Interstitial Mg in HfO2 (Pca21) (in the lowest form on its migration path) was studied in HSE06 (remark: not checked against measurements), where its algebraically smallest eigenvalue of Pij, the elastic dipole tensor, in the +2 charge state with EF at the valence-band edge (positive if the crystal expands) equals 13.4 eV, its intermediate principal value of the elastic dipole tensor (positive = expansive) for charge state +2, Fermi level at the VBM equals 17.5 eV and its largest elastic dipole eigenvalue at charge +2, Fermi energy at the valence-band maximum (positive if the lattice expands) equals 34.5 eV. Within HSE06, a Bi-on-Ga substitution in β-Ga2O3 (lowest-energy configuration for each charge state) (remark: not checked against measurements) is found to have a change in defect formation energy at -1.5% volumetric strain under hydrostatic deformation, charge state 0 of 292 meV, a change in defect formation energy at +1.5% volumetric strain under hydrostatic deformation, charge state 0 of -287 meV, an E_form(ε_biax = -2%) − E_form(ε_biax = 0), (001) plane, q = 0 of 586 meV, an E_form(ε_biax = +2%) − E_form(ε_biax = 0), (001) plane, q = 0 of -606 meV, a strain-induced shift in formation energy for charge state q = 0, uniaxial stress along [100], ε = -1% of 61 meV and a strain-induced shift in formation energy for charge state q = 0, uniaxial stress along [100], ε = +1% of -61 meV. an isolated pair of neutral Na and Mg atoms (lowest electronic state found, relative to the separate atoms) was studied in scalar-relativistic r2SCAN (remark: not checked against measurements), where its interaction potential at an internuclear distance of 0.1 Å equals 9931.2 eV, its interaction potential at an internuclear distance of 0.125 Å equals 6977.7 eV, its interaction potential at an internuclear distance of 0.15 Å equals 5163.7 eV, its interaction potential at an internuclear distance of 0.2 Å equals 3106.8 eV, its interaction potential at an internuclear distance of 0.25 Å equals 1987.1 eV and its interaction potential at an internuclear distance of 0.3 Å equals 1318.7 eV. gaseous Ni(CO)2(N2) (name: dicarbonyl(dinitrogen)nickel) was studied in ωB97M-V//ωB97X-D3(BJ) (remark: not checked against measurements; far from the other functionals; the double hybrid and the other functionals disagree), where its adiabatic ionization energy equals 7.22 eV. The reaction O-InMe2* + H2O → O-InMe(OH)* + CH4 (co-reactant's ligand exchange; following O-H* + InMe3 → O-InMe2* + CH4; the grafted In is bonded to one O and one OH of the surface) on α-cristobalite SiO2(101) with 4.9 single Si-OH groups per nm² (surface supercell of 1.63 nm²) was studied in transition-state theory on RPBE//r2SCAN+rVV10 (remark: r2SCAN+rVV10 missed its lab check on barriers), where its log₁₀ of the rate of crossing the barrier from the gas, per free site, in s⁻¹, at p = 1 Torr and T = 100 °C equals -8.5, its log₁₀ of the rate of crossing the barrier from the gas, per free site, in s⁻¹, at p = 1 Torr and T = 200 °C equals -6.2, its log₁₀ of the rate of crossing the barrier from the gas, per free site, in s⁻¹, at p = 1 Torr and T = 300 °C equals -4.8, its log₁₀ of the rate of crossing the barrier from the gas, per free site, in s⁻¹, at p = 1 Torr and T = 400 °C equals -3.7, its base-10 logarithm of the rate constant (s⁻¹) at 100 °C, with the adsorbed state as the initial state equals -1.4 and its base-10 logarithm of the rate constant (s⁻¹) at 200 °C, with the adsorbed state as the initial state equals 1.8. An O atom (bonded to 3 Hf at 2.03 to 2.16 Å; 5.8 Å into the orthorhombic HfO2 from the interface) in a stack of orthorhombic HfO2(100) on amorphous Al2O3 was studied in HSE06 ΔSCF (remark: atoms' shifts narrowly missed their lab check; one small model of the interface), where its O 1s core-level shift relative to the mean binding energy inside orthorhombic HfO2 equals -0.20 eV. Within r2SCAN+rVV10, a free-standing (011) film of 8 cation layers cut from polar orthorhombic (Pca21) ZrO2 (polar axis c, 1×2 cell, with 1 × (F⁻ added on the positive face and O replaced by F on the negative face) per 76 Å² cell) (remark: not checked against measurements; it may have no barrier to the lower form; only metastable) is found to have an effective coordination number (ECoN) of cation layer 7 from the positive polar face of 6.2 and an effective coordination number (ECoN) of cation layer 8 from the positive polar face of 5.2. Within ωB97M-V//ωB97X-D3(BJ), gaseous BH2(OtBu) (name: (tert-butoxy)borane) is found to have an O 2p contribution to the orbital from which the electron is removed in vertical ionisation of 36 %, a H 1s contribution to the orbital from which the electron is removed in vertical ionisation of 28 %, a C 2p contribution to the orbital from which the electron is removed in vertical ionisation of 23 %, a B 2p contribution to the orbital from which the electron is removed in vertical ionisation of 7 % and an RMS radius of the orbital vacated by vertical ionization of 1.9 Å.